First-principles data

PBEsol run on Co₄B₃ (No. 15) finished: atomic volume = 8.0 Å³/atom
PBEsol run on ZrTi₃Ge₄Si₄ (No. 5), under uniaxial strain of -0.5% in the [001] direction finished: atomic volume = 15.2 Å³/atom